Calculated properties

Al2LuO6Y in No. 164, +1.6% (10-10) biaxial strain / DFT-PBE / calculated bandgap: 3.38 eV
NaLiMg2F6 in Amm2 / DFT-r2SCAN / longest Na–neighbour distance in the first coordination sphere: 2.564 Å
Al2Ba2HgO6 in No. 166 / DFT-PBEsol / electron effective mass m*: 0.25 m₀
Ga2LiSc2 in No. 127, -2.4% (100) biaxial strain / r2SCAN+rVV10 / density of electronic states g(E) within roughly 0.2 eV on either side of the Fermi level: 0.710 states/eV per atom
Fe2Ru3Ni3 in Pmmm / DFT-PBEsol / formation energy per atom: 0.10 eV atom⁻¹
SSe3W2 in No. 156, +1.5% strain along the [1-100] axis, no transverse cell relaxation / r2SCAN+D3(BJ) / average nearest-neighbor distance ⟨dNN⟩: 2.490 Å / minimum first-shell distance around W: 2.421 Å / longest W–neighbour distance in the first coordination sphere: 2.541 Å
S3SeZn4 in No. 156 / DFT-r2SCAN / V/N: 20.4 Å3/atom
ClO8Pb2Se2V in No. 4, shear strain of +2.25% between the [010] and [100] directions / GLLB-SC (remark: doubtful) / electron effective mass m*: 2.28 m₀